{"compound": "rock salt gallium(III) phosphide", "space_group": "Fm-3m", "method": "r2SCAN meta-GGA", "N(E) within ~0.2 eV of EF [states/eV per atom]": 0.513, "mean Fermi velocity ⟨vF⟩ [10⁵ m/s]": 8.090, "energy relative to zinc blende [meV per atom]": 504.1}
{"compound": "ordered WS1.5Se0.5", "system": "two-dimensional crystal", "method": "DFT (PBEsol)", "remark": "doubtful", "me* [m_e]": 0.39}
{"compound": "CdZnTe2", "space_group": "P3m1", "method": "DFT (PBE)", "density ρ [g/cm^3]": 5.463, "mean nearest-neighbor separation [Å]": 2.731, "unit-cell parameter a [Å]": 4.512, "length of lattice vector c [Å]": 7.464, "average nearest-neighbor distance at the 4-coordinate Te site [Å]": 2.777}
{"compound": "InVCGe", "space_group": "R3m", "method": "PET-OMat-S (machine-learned potential)", "lowest Γ-point phonon frequency excluding acoustic modes (imaginary reported as negative) [cm⁻¹]": 61.55}
{"compound": "ordered Sn0.2Ge0.8Se0.2Te0.8", "space_group": "Cm", "method": "rVV10", "remark": "doubtful: it relaxed to a cell whose proportions differ from the given one's by over 8%", "volume [Å³/atom]": 29.4}
{"compound": "CaMg9Co2", "space_group": "P6/mmm", "system": "+0.8% uniaxial strain along [1-100]", "method": "DFT (PBEsol)", "mean lateral strain ε_lat [%]": -0.306}
{"compound": "TiSiTe", "system": "two-dimensional crystal", "method": "PET-MAD-S 1.6 (machine-learned potential)", "remark": "without LO-TO splitting", "ω_max(Γ) [cm⁻¹]": 361}
{"compound": "Cd4Zn2SSe5", "space_group": "P3m1", "system": "biaxially strained by -1% in the (0001) plane", "method": "LAK", "directional harmonic mean hole mass ⟨1/mh*⟩⁻¹ [m_e]": 0.431}
{"compound": "ordered InP0.8As0.2", "space_group": "I-4", "system": "pressure: 2 GPa", "method": "DFT (PBE)", "volume [Å³/atom]": 26.0}
{"compound": "ordered Ge0.5Sn2.5N4", "space_group": "F-43m", "system": "under uniaxial strain of +3% in the [001] direction", "method": "HSE06@PBE", "computed bandgap [eV]": 1.20}
{"compound": "aluminum zirconium carbide (Al4Zr2C5)", "space_group": "R-3m", "system": "(0001) in-plane biaxial strain of +1.5%, no out-of-plane cell relaxation", "method": "r2SCAN meta-GGA", "mean nearest-neighbor separation [Å]": 2.108, "shortest bond length from Al to its first coordination sphere [Å]": 1.942, "longest Al bond length in the first coordination shell [Å]": 2.156}
{"compound": "LiGaSiO4", "space_group": "C2/m", "system": "pressure: 12 GPa", "method": "r2SCAN meta-GGA", "remark": "doubtful", "directional harmonic mean hole mass ⟨1/mh*⟩⁻¹ [m_e]": 1.637}
{"compound": "Ti2GeO", "space_group": "Cmmm", "method": "TPSS", "N(E) within ~0.2 eV of EF [states/eV per atom]": 0.350, "mean Fermi velocity ⟨vF⟩ [10⁵ m/s]": 3.483}
{"compound": "Sn5Ge3", "space_group": "P-43m", "system": "+1.2% biaxial strain in the (001) plane", "method": "DFT (PBE)", "volume [Å³/atom]": 32.4}
{"compound": "SbSI (antimony sulfide iodide)", "space_group": "P21/m", "system": "under uniaxial strain of -1.5% in the [100] direction", "lab value": "unstrained SbSI (phase not stated): smallest direct gap = 2.03 eV (thermoabsorption)", "method": "revPBE+D3(BJ)", "remark": "doubtful: the cells may differ in a second way, such as a distortion that only some of them made, so their differences needn't come from the stated change", "computed minimum direct band gap [eV]": 1.513}
{"compound": "RbPb2PBr2", "space_group": "P-6m2", "system": "biaxially strained by +2% in the (0001) plane", "method": "RPBE", "remark": "without LO-TO splitting", "ω_max(Γ) [cm⁻¹]": 182}